Computed values

With r²SCAN+rVV10, we obtain for (K, Ta) co-doped Ruddlesden-Popper Sr₅Ti₄O₁₃ (1 K on Sr sites and 1 Ta on Ti sites per 2 formula units) (lowest-energy configuration found, zero stress, SG C2, ideal RP-cell axes a ≤ b) (remark: not checked against measurements; the cell is polar, so this may be a frozen ferroelectric's response; includes local shifts around the defects) a polarization estimated from nominal ionic charges of 4.9 μC/cm2.

With r²SCAN+rVV10, we obtain for the 8-formula-unit perovskite CaTiO₃ cell containing 1 Zn and 2 Nb in place of Ti atoms (lowest-energy configuration found, zero stress, space group P1, pseudocubic axes with a ≤ b ≤ c) (remark: not checked against measurements; the cell is polar, so this may be a frozen ferroelectric's response; includes local shifts around the defects) a polarization estimated from nominal ionic charges of 4.9 μC/cm2.

Calculations on anatase TiO₂ co-doped with 1 In substituting for Ti and 1 interstitial H per 16 formula units (zero-stress geometry in Pm, lowest-energy atomic arrangement found, directions of the perfect anatase cell, taking a ≤ b) with DFT (LDA) (remark: not checked against measurements; the cell is polar, so this may be a frozen ferroelectric's response; includes local shifts around the defects) yield a polarization estimated from nominal ionic charges of 1.5 μC/cm2.

Calculations on Ruddlesden-Popper Ca4Zr3O10 ((001) film at +2% biaxial strain, space group Pc, the ideal Ruddlesden-Popper cell's axes a ≤ b) with r²SCAN+rVV10 (remark: not checked against measurements; the Ruddlesden-Popper cell can't hold tilts that may lower it) yield a polarization estimated from nominal ionic charges of 21.7 μC/cm2.

Calculations on rutile TiO2 with 2 Y for Ti and 1 O vacancy in 8 formula units (lowest arrangement found, (110) film clamped to the lattice of SnO2, space group Imm2, the ideal rutile cell's axes a ≤ b) with DFT-PBEsol (remark: not checked against measurements; for one orientation of the dopants; the film keeps a shear from its dopants' order; undoped rutile TiO2 comes out much too soft; includes local shifts around the defects) yield a polarization estimated from nominal ionic charges of 11.6 μC/cm2.

With DFT-PBEsol, we obtain for BaTiO₃ perovskite (1 Zn_Ti + 1 O vacancy per 8 f.u.) (lowest-energy configuration found, zero stress, space group Cm, pseudocubic axes with a ≤ b ≤ c) (remark: not checked against measurements; the cell is polar, so this may be a frozen ferroelectric's response; includes local shifts around the defects) a polarization estimated from nominal ionic charges of 12.7 μC/cm2.

With r²SCAN+rVV10, we obtain for a (100) superlattice of rutile TiO2 and ZrO2 (7 and 1 cation planes in turn, stress-free, space group P2, the ideal rutile cell's axes) (remark: not checked against measurements; the rutile cell can't hold a distortion that may lower it; functionals disagree on whether it's polar; the cell is polar, so this may be a frozen ferroelectric's response; undoped rutile TiO2 comes out much too soft) a polarization estimated from nominal ionic charges of 3.6 μC/cm2.